Formula	Case	Functional	Remark	Segregation energy vs. lowest-energy bulk site in W (E$_{seg}$ < 0: bound) [eV]
O_i at an asymmetric Σ27 GB in bcc W ((1 -4 1)/(-11 -4 5), 35.4°)	rank 2 among 88 sites, lowest MLIP energy first, solute density 0.78 nm⁻²	RPBE	not checked against measurements; the solute changed the boundary's structure	-3.12